First-principles data

According to DFT (r2SCAN), Sc6SbP3S2 [C2/m] has a unscreened plasma energy of free electrons of 3.97 eV, a least unscreened plasma energy over polarisations of 3.69 eV, a lowest plasmon of 17.88 eV, a sunlight absorbed by an opaque piece of 60 %, a daylight through a 10 nm film of 45 % and a width of hyperbolic range of 0.00 eV.
At the DFT (r2SCAN) level, Y<sub>4</sub>PtSeS<sub>2</sub> [P2/m, #10] shows a unscreened plasma energy of free electrons of 2.98 eV, a least unscreened plasma energy over polarisations of 2.76 eV, a lowest plasmon of 12.64 eV, a sunlight absorbed by an opaque piece of 54 %, a daylight through a 10 nm film of 54 % and a width of hyperbolic range of 0.00 eV.
At the DFT (r2SCAN) level, Ca<sub>3</sub>Rh<sub>2</sub>Zn<sub>4</sub> [C2/m, #12] shows a unscreened plasma energy of free electrons of 3.85 eV, a least unscreened plasma energy over polarisations of 3.07 eV, a lowest plasmon of 11.26 eV, a plasmonic quality −ε1/ε2 at 633 nm of 0.39, a sunlight absorbed by an opaque piece of 38 % and a daylight through a 10 nm film of 30 %.
According to DFT (r2SCAN), Hf5ZrRu4 [P4/mmm] has a unscreened plasma energy of free electrons of 3.49 eV, a least unscreened plasma energy over polarisations of 2.34 eV, a lowest plasmon of 13.16 eV, a sunlight absorbed by an opaque piece of 44 %, a daylight through a 10 nm film of 21 % and a width of hyperbolic range of 0.00 eV.
At the DFT (r2SCAN) level, Hf<sub>2</sub>RhGe [P2<sub>1</sub>/m, #11] shows a unscreened plasma energy of free electrons of 3.73 eV, a least unscreened plasma energy over polarisations of 3.27 eV, a lowest plasmon of 17.57 eV, a sunlight absorbed by an opaque piece of 45 %, a daylight through a 10 nm film of 27 % and a width of hyperbolic range of 0.00 eV.
At the DFT (r2SCAN) level, YPd<sub>6</sub>Sn [P4/mmm, #123] shows a unscreened plasma energy of free electrons of 3.74 eV, a least unscreened plasma energy over polarisations of 3.67 eV, a sunlight absorbed by an opaque piece of 42 %, a daylight through a 10 nm film of 18 %, a width of hyperbolic range of 0.00 eV and a mean interband ε2 from 800 to 2500 nm of 28.
At the r2SCAN+rVV10 level, PdSiTe<sub>4</sub> [Cmc2<sub>1</sub>, #36] shows a unscreened plasma energy of free electrons of 1.49 eV, a least unscreened plasma energy over polarisations of 1.19 eV, a lowest plasmon of 16.80 eV, a sunlight absorbed by an opaque piece of 45 %, a daylight through a 10 nm film of 21 % and a width of hyperbolic range of 0.00 eV.
According to DFT (r2SCAN), Zr<sub>3</sub>Ir<sub>2</sub>PdIn<sub>2</sub>Al [Amm2, #38] has a unscreened plasma energy of free electrons of 2.80 eV, a least unscreened plasma energy over polarisations of 1.16 eV, a lowest plasmon of 14.78 eV, a sunlight absorbed by an opaque piece of 45 %, a daylight through a 10 nm film of 19 % and a width of hyperbolic range of 0.03 eV.
According to DFT (r2SCAN), Ni<sub>8</sub>AlP<sub>2</sub> [Immm, #71] has a unscreened plasma energy of free electrons of 3.55 eV, a least unscreened plasma energy over polarisations of 2.85 eV, a lowest plasmon of 20.26 eV, a plasmonic quality −ε1/ε2 at 633 nm of 0.40, a sunlight absorbed by an opaque piece of 39 % and a daylight through a 10 nm film of 29 %.
At the r2SCAN+rVV10 level, Ba2MgPd2Al [Ibam] shows a unscreened plasma energy of free electrons of 3.15 eV, a least unscreened plasma energy over polarisations of 1.59 eV, a lowest plasmon of 7.34 eV, a plasmonic quality −ε1/ε2 at 633 nm of 0.70, a sunlight absorbed by an opaque piece of 36 % and a daylight through a 10 nm film of 37 %.
According to DFT (r2SCAN), Pd<sub>15</sub>PtBi<sub>4</sub> [P4/mmm, #123] has a unscreened plasma energy of free electrons of 2.33 eV, a least unscreened plasma energy over polarisations of 1.85 eV, a plasmonic quality −ε1/ε2 at 633 nm of 0.22, a sunlight absorbed by an opaque piece of 35 %, a daylight through a 10 nm film of 15 % and a width of hyperbolic range of 0.00 eV.
According to DFT (r2SCAN), EuFe<sub>4</sub>Al<sub>8</sub> [I4/mmm, #139] has a unscreened plasma energy of free electrons of 3.71 eV, a least unscreened plasma energy over polarisations of 3.02 eV, a lowest plasmon of 16.70 eV, a sunlight absorbed by an opaque piece of 43 %, a daylight through a 10 nm film of 29 % and a width of hyperbolic range of 0.00 eV.
At the DFT (r2SCAN) level, Y<sub>2</sub>GaSe [Cmcm, #63] shows a unscreened plasma energy of free electrons of 3.09 eV, a least unscreened plasma energy over polarisations of 2.38 eV, a lowest plasmon of 15.59 eV, a sunlight absorbed by an opaque piece of 52 %, a daylight through a 10 nm film of 42 % and a width of hyperbolic range of 0.00 eV.
At the DFT (r2SCAN) level, Sr3Au2Ge2 [C2/m] shows a unscreened plasma energy of free electrons of 2.83 eV, a least unscreened plasma energy over polarisations of 1.64 eV, a lowest plasmon of 11.24 eV, a sunlight absorbed by an opaque piece of 54 %, a daylight through a 10 nm film of 32 % and a width of hyperbolic range of 0.00 eV.
According to DFT (r2SCAN), Ca2AgZn [P21/m] has a unscreened plasma energy of free electrons of 4.70 eV, a least unscreened plasma energy over polarisations of 3.82 eV, a lowest plasmon of 4.02 eV, a width of clear window above plasmon of 0.00 eV, a plasmonic quality −ε1/ε2 at 633 nm of 1.2 and a sunlight absorbed by an opaque piece of 25 %.
At the DFT (r2SCAN) level, Sr<sub>2</sub>Rh<sub>4</sub>PdSb<sub>3</sub> [P-4m2, #115] shows a unscreened plasma energy of free electrons of 2.95 eV, a least unscreened plasma energy over polarisations of 2.43 eV, a lowest plasmon of 13.50 eV, a plasmonic quality −ε1/ε2 at 633 nm of 0.09, a sunlight absorbed by an opaque piece of 44 % and a daylight through a 10 nm film of 32 %.
At the DFT (r2SCAN) level, Ni3Te4 [C2/m] shows a unscreened plasma energy of free electrons of 4.23 eV, a least unscreened plasma energy over polarisations of 3.81 eV, a lowest plasmon of 18.60 eV, a plasmonic quality −ε1/ε2 at 633 nm of 0.74, a sunlight absorbed by an opaque piece of 33 % and a daylight through a 10 nm film of 33 %.
According to r2SCAN+rVV10, Y<sub>2</sub>N [P-3m1, #164] has a unscreened plasma energy of free electrons of 2.50 eV, a least unscreened plasma energy over polarisations of 2.15 eV, a lowest plasmon of 12.43 eV, a sunlight absorbed by an opaque piece of 60 %, a daylight through a 10 nm film of 61 % and a width of hyperbolic range of 0.00 eV.
According to DFT (r2SCAN), Sc8GeTe4Se3 [R-3m] has a unscreened plasma energy of free electrons of 3.04 eV, a least unscreened plasma energy over polarisations of 2.21 eV, a lowest plasmon of 17.26 eV, a sunlight absorbed by an opaque piece of 57 %, a daylight through a 10 nm film of 49 % and a width of hyperbolic range of 0.45 eV.
At the DFT (r2SCAN) level, Ca2HfTiP4 [P2/m] shows a unscreened plasma energy of free electrons of 2.20 eV, a least unscreened plasma energy over polarisations of 1.89 eV, a lowest plasmon of 17.36 eV, a sunlight absorbed by an opaque piece of 58 %, a daylight through a 10 nm film of 46 % and a width of hyperbolic range of 0.00 eV.
At the DFT (r2SCAN) level, Ni<sub>7</sub>Rh [Fm-3m, #225] shows a unscreened plasma energy of free electrons of 6.20 eV, a plasmonic quality −ε1/ε2 at 633 nm of 0.50, a sunlight absorbed by an opaque piece of 26 %, a daylight through a 10 nm film of 15 % and a mean interband ε2 from 800 to 2500 nm of 41.
At the DFT (r2SCAN) level, SmPd2Ga2 [I4/mmm, #139] shows a unscreened plasma energy of free electrons of 5.47 eV, a least unscreened plasma energy over polarisations of 5.38 eV, a lowest plasmon of 13.69 eV, a plasmonic quality −ε1/ε2 at 633 nm of 1.1, a sunlight absorbed by an opaque piece of 32 % and a daylight through a 10 nm film of 48 %.
At the DFT (r2SCAN) level, AgAu<sub>7</sub>In<sub>2</sub>Bi<sub>2</sub> [C2/m, #12] shows a unscreened plasma energy of free electrons of 5.45 eV, a least unscreened plasma energy over polarisations of 4.04 eV, a lowest plasmon of 9.23 eV, a plasmonic quality −ε1/ε2 at 633 nm of 1.6, a sunlight absorbed by an opaque piece of 20 % and a daylight through a 10 nm film of 28 %.
According to DFT (r2SCAN), Zr6Zn5Al [Immm] has a unscreened plasma energy of free electrons of 2.88 eV, a least unscreened plasma energy over polarisations of 2.81 eV, a lowest plasmon of 15.29 eV, a sunlight absorbed by an opaque piece of 45 %, a daylight through a 10 nm film of 16 % and a width of hyperbolic range of 0.00 eV.
At the DFT (r2SCAN) level, YAgO [P4/nmm] shows a unscreened plasma energy of free electrons of 1.58 eV, a least unscreened plasma energy over polarisations of 0.64 eV, a lowest plasmon of 12.77 eV, a plasmonic quality −ε1/ε2 at 633 nm of 0.05, a sunlight absorbed by an opaque piece of 44 % and a daylight through a 10 nm film of 49 %.
At the DFT (r2SCAN) level, La<sub>2</sub>Ge<sub>3</sub>Si [Imm2, #44] shows a unscreened plasma energy of free electrons of 4.49 eV, a least unscreened plasma energy over polarisations of 4.13 eV, a lowest plasmon of 13.93 eV, a plasmonic quality −ε1/ε2 at 633 nm of 0.37, a sunlight absorbed by an opaque piece of 38 % and a daylight through a 10 nm film of 29 %.
According to DFT (r2SCAN), BaLa<sub>3</sub>Au<sub>4</sub> [Pm, #6] has a unscreened plasma energy of free electrons of 2.72 eV, a least unscreened plasma energy over polarisations of 2.61 eV, a lowest plasmon of 10.81 eV, a plasmonic quality −ε1/ε2 at 633 nm of 0.58, a sunlight absorbed by an opaque piece of 41 % and a daylight through a 10 nm film of 42 %.
According to DFT (r2SCAN), Mg<sub>4</sub>Rh<sub>3</sub>Pt [I4/mmm, #139] has a unscreened plasma energy of free electrons of 6.48 eV, a least unscreened plasma energy over polarisations of 6.19 eV, a lowest plasmon of 15.25 eV, a plasmonic quality −ε1/ε2 at 633 nm of 0.54, a sunlight absorbed by an opaque piece of 32 % and a daylight through a 10 nm film of 31 %.
According to DFT (r2SCAN), Y<sub>6</sub>GeC<sub>2</sub>S<sub>3</sub> [C2/m, #12] has a unscreened plasma energy of free electrons of 1.79 eV, a least unscreened plasma energy over polarisations of 1.60 eV, a lowest plasmon of 16.59 eV, a sunlight absorbed by an opaque piece of 67 %, a daylight through a 10 nm film of 47 % and a width of hyperbolic range of 0.00 eV.
At the r2SCAN+rVV10 level, rock salt cerium monotelluride shows a unscreened plasma energy of free electrons of 4.18 eV, a lowest plasmon of 10.41 eV, a plasmonic quality −ε1/ε2 at 633 nm of 0.61, a sunlight absorbed by an opaque piece of 53 %, a daylight through a 10 nm film of 77 % and a mean interband ε2 from 800 to 2500 nm of 14.
At the DFT (r2SCAN) level, Sr<sub>2</sub>AgAl<sub>7</sub> [P-4m2, #115] shows a unscreened plasma energy of free electrons of 4.04 eV, a least unscreened plasma energy over polarisations of 1.78 eV, a lowest plasmon of 12.75 eV, a sunlight absorbed by an opaque piece of 40 %, a daylight through a 10 nm film of 16 % and a width of hyperbolic range of 0.11 eV.
According to DFT (r2SCAN), ScIr<sub>2</sub>Ga<sub>3</sub> [Cmcm, #63] has a unscreened plasma energy of free electrons of 4.60 eV, a least unscreened plasma energy over polarisations of 3.80 eV, a lowest plasmon of 14.77 eV, a plasmonic quality −ε1/ε2 at 633 nm of 0.13, a sunlight absorbed by an opaque piece of 43 % and a daylight through a 10 nm film of 27 %.